DFT results

We ran r²SCAN on Mg5Zn4Sn (space group P4/mmm) and found that its orbital-resolved DOS at E_F for Zn 3d (eV⁻¹ per Zn atom) is 0.006, its orbital-resolved DOS at E_F for Sn 5s (eV⁻¹ per Sn atom) is 0.098 and its orbital-resolved DOS at E_F for Sn 5p (eV⁻¹ per Sn atom) is 0.46. We ran r²SCAN on tetragonal ordered Ba0.2Ca0.8Zn (space group P4/mmm) and found that its Ba-site V_zz is -11.1 ×10²¹ V/m², its barium electric field gradient (EFG) asymmetry parameter is 0.00, its absolute value of the nuclear quadrupole coupling constant of barium is 63.2 MHz and its highest Ba NQR frequency is 31.6 MHz. When orthorhombic TbAgAs2 (space group Pnma) is calculated with r²SCAN, the nearest-neighbour spacing d(As–As) is 2.58 Å, the minimum Ag–As interatomic distance is 2.77 Å and the minimum Tb–As interatomic distance is 2.95 Å. When Pd2HfSi (space group Cmcm) is calculated with r²SCAN, the bulk modulus is 187 GPa. We ran r2SCAN+rVV10 on triclinic C8H4Cl12CuN6 (space group P-1) and found that its avg. Bader charge (Cu) is 1.11 e, its avg. Bader charge (C) is 0.87 e, its avg. Bader charge (N) is -1.29 e, its avg. Bader charge (H) is 0.42 e and its avg. Bader charge (Cl) is -0.16 e. When orthorhombic Sc2AuZn3 (space group Pmm2) is calculated with r²SCAN, the Im ε_inter at ħω = 3 eV is 8.0 and the Im ε_inter at ħω = 5 eV is 9.8. When Dy2Co3Ge5 (space group C2/c) is calculated with r²SCAN, the DOS at the Fermi level is 0.44 per eV per atom. When orthorhombic CaGeBi (space group Cmcm) is calculated with r2SCAN+rVV10, the bare plasma frequency ω_pl is 3.96 eV, the Fermi velocity v_F (rms) is 6.63 ×10⁵ m/s, the ρ_0 × λ is 22.4 ×10⁻¹⁶ Ω m², the minimum plasma frequency is 3.33 eV, the max. plasma freq. is 4.58 eV and the resistivity scaling figure of merit ρλ for the best axis is 16.6 ×10⁻¹⁶ Ω m². We ran r²SCAN on tetragonal PdAuIn4 (space group P4/mmm) and found that its reflectance dip wavelength is 600 nm and its reflectance at the local minimum of the reflection spectrum is 58 %. We ran r2SCAN+rVV10 on hexagonal Y6AlTe2 (space group P-62m) and found that its avg. Bader charge (Y) is 1.08 e, its avg. Bader charge (Al) is -2.69 e and its avg. Bader charge (Te) is -1.89 e. When monoclinic Ag2CuAlO4 (space group P2/m) is calculated with r2SCAN+U, the average Bader volume per Ag atom is 16.9 Å³, the average Bader volume per Cu atom is 7.8 Å³, the average Bader volume per Al atom is 3.2 Å³ and the average Bader volume per O atom is 11.5 Å³. When tetragonal La4FeRu3As4O4 (space group P-42m) is calculated with r²SCAN, the O 2p orbital occupancy per atom is 4.7 and the centroid of the occupied O 2p PDOS (E_F = 0) is -4.17 eV. When orthorhombic WNi2 (space group Immm) is calculated with r²SCAN, the elastic stiffness C11 is 456 GPa, the elastic stiffness C12 is 243 GPa, the elastic stiffness C13 is 129 GPa, the elastic stiffness C22 is 350 GPa, the elastic stiffness C23 is 224 GPa and the elastic stiffness C33 is 494 GPa. When monoclinic KBOF2 (space group P2_1/c) is calculated with r²SCAN, the K 3p orbital occupancy per atom is 6.0, the barycentre of the filled part of the K 3p band referenced to the valence band edge E_v is -10.73 eV, the B 2p orbital occupancy per atom is 0.9, the barycentre of the filled part of the B 2p band referenced to the valence band edge E_v is -5.22 eV, the O 2p orbital occupancy per atom is 5.0 and the barycentre of the filled part of the O 2p band referenced to the valence band edge E_v is -2.18 eV. When orthorhombic VW6Mo (space group Cmmm) is calculated with r²SCAN, the orbital-resolved DOS at E_F for V 3d (eV⁻¹ per V atom) is 0.59, the orbital-resolved DOS at E_F for W 5d (eV⁻¹ per W atom) is 0.29 and the orbital-resolved DOS at E_F for Mo 4d (eV⁻¹ per Mo atom) is 0.32. When Hf4AuSiC2 (space group P-6m2) is calculated with r²SCAN, the bulk resistivity times mean free path along the axis where the product is largest is 35.5 ×10⁻¹⁶ Ω m².